Simulation summary

- LaAuAs [P3m1], (11-20) facet, thickness t = 4.4 Å: DFT (PBEsol) mean nearest-neighbour (NN) spacing 2.770 angstrom, film thickness (nucleus to nucleus) 2.598 angstrom, minimum distance between any two atoms 2.624 angstrom
- Li₂HOCl [P4mm], neutral Cl-site vacancy, 40-atom supercell: HSE06+D3(BJ) calculated largest eigenvalue gap in the neighborhood of the Fermi level 4.351 eV, calculated electronic gap between occupied and empty levels 1.258 eV, net spin magnetisation per cell 1 μB, max. atomic spin moment ms 0.012 μB
- Nb₃TiC₂Ge₂ [P3m1]: DFT (PBEsol) ΔEf -0.70 eV per atom
- Ca₇ZnRu₂O₁₂ [R32]: DFT (r2SCAN) ΔEf -2.55 eV per atom
- inverse trirutile WV₂O₆, (001) facet, thickness t = 17.2 Å: BEEF-vdW (remark: doubtful: the cells may differ in a second way, such as a distortion that only some of them made, so their differences needn't come from the stated change) WF 4.19 eV
- Ba₂In₃Bi₂, slab cut parallel to the (100) plane, thickness ≈ 12 Å, indices referred to the ordered cell, As substituted for the outermost Bi: DFT (r2SCAN) (remark: doubtful) DOS near EF (about ±0.2 eV) 0.365 states/eV per atom
- Ti₂CuAl [P3m1], neutral Ti-site vacancy (site 4 of 4), 32-atom supercell: HISS DOS near EF (about ±0.4 eV) 0.507 states/eV per atom
- TmAgSe₂ [P2₁2₁2₁], (001) facet, thickness t = 6.8 Å: DFT (PBEsol) γ_surf 0.50 J/m2
- hafnium monoboride [Cmcm], (100) facet, thickness t = 10.5 Å: DFT (r2SCAN) WF 3.78 eV
- YSc₂ZrSb₂ [I4mm], (100) facet, thickness t = 6.2 Å: r2SCAN+SOC calculated Eg 0.00 eV
- β′-MoO3 [P21/c], Ru substituting for Mo (site 2 of 2), 1 in 8: DFT (LDA) (remark: doubtful: the moment doesn't fit the electron count, so bands are partly filled on this k-mesh) calculated largest eigenvalue gap in the neighborhood of the Fermi level 0.384 eV, calculated electronic gap between occupied and empty levels 0.000 eV; vs lab value: undoped MoO3 (Pnma): band gap 2.9 eV (crystalline)
- MoPd₃ [I4/mmm], neutral Mo-on-Pd antisite defect (site 2 of 2), 36-atom supercell, Mo-rich conditions: DFT (LDA) (remark: doubtful: it includes the strain energy of another functional's geometry) energy of formation 0.46 eV
- SrCaPd₂Ag₂ [Imm2]: DFT (PBEsol) bulk modulus B0 82 GPa
- Ba2Ni3PdP8 [P-4m2]: PET-OMat-S (machine-learned potential) (remark: doubtful: the cell is unstable against strain in DFT) bulk modulus B0 97 GPa
- VCuAl, (001) film, about 8 Å thick, with Ag for the outermost Cu: optB86b-vdW DOS near EF (about ±0.2 eV) 0.681 states/eV per atom
- xenotime holmium phosphate, (110) facet, thickness t = 4.9 Å: DFT (PBEsol) E_vac − E_CBM 5.99 eV
- TiRhPtZn [I-4m2], (100) facet, thickness t = 10.0 Å: PET-OMat-S (machine-learned potential) γ_surf 1.98 J/m2
- monoclinic zinc diarsenide, Pt dopant on a Zn site (site 2 of 2), 1 out of 8: DFT (r2SCAN) ΔE_sub 0.77 eV
- CsCl-type LaIn [Pm-3m], neutral La-on-In antisite, 32-atom cell: hybrid DFT (HSE06) DOS near EF (about ±0.4 eV) 0.562 states/eV per atom
- RuPt₉Pd₂ [P4/mmm], Cu dopant on a Pt site (site 1 of 4), 1 out of 18: DFT (r2SCAN) DOS near EF (about ±0.4 eV) 1.296 states/eV per atom
- Pt₂Cu₃ [Pm], neutral Pt-on-Cu antisite defect (site 1 of 6), 30-atom supercell: r2SCAN+SOC DOS near EF (about ±0.4 eV) 0.585 states/eV per atom
- LiCu3ZrSe4 [P-43m]: DFT (PBEsol) (remark: doubtful) harmonic mean of the directional hole effective masses 0.611 m₀
- TaNi₃, slab cut parallel to the (0001) plane, t ≈ 13 Å, outermost Ni atoms replaced with Cu: BEEF-vdW DOS near EF (about ±0.2 eV) 1.022 states/eV per atom
- Mo₃Ni [Pm-3n]: r2SCAN+rVV10 DOS near EF (about ±0.4 eV) 1.041 states/eV per atom
- CrMnO₄ [Cmcm], Fe dopant on a Cr site, 1 out of 6: DFT (LDA) (remark: not the ground state) net spin magnetisation per cell 31.92 μB, max. atomic spin moment ms 4.057 μB
- Na2Te3Mo3O16 [C2], neutral O vacancy (site 3 of 8), 24-atom cell: DFT (PBEsol) calculated electronic gap between occupied and empty levels 0.301 eV
- Sc₈Co₆GaGe [I4/mmm]: DFT (PBEsol) density 5.739 g/cm3, mean nearest-neighbour (NN) spacing 2.683 angstrom, unit-cell parameter a 4.413 angstrom, c-axis length 25.42 angstrom, mean interatomic distance between gallium and its 14 nearest neighbouring atoms 2.983 angstrom, mean interatomic distance between germanium and its 14 nearest neighbouring atoms 2.984 angstrom
- Ba₈Ca [I4/mmm], (101) facet, thickness t = 11.2 Å: r2SCAN+SOC WF 2.21 eV
- Cs₂NiBrCl₅ [I4mm], I dopant on a Cl site (site 1 of 2), dopant: I, 20%: MN12-SX calculated electronic gap between occupied and empty levels 2.080 eV
- Ti₃GeC [Cmcm], (110) facet, thickness t = 6.0 Å: HSEsol DOS near EF (about ±0.2 eV) 0.411 states/eV per atom
- Ta3Mn [P4/mmm], (110) surface, 6.6 Å film: hybrid DFT (HSE06) calculated Eg 0.00 eV
- Ta₂Mo₂S₇Te [P3m1], neutral Mo-site vacancy (site 1 of 2), 36-atom supercell: rev-vdW-DF2 DOS near EF (about ±0.4 eV) 0.468 states/eV per atom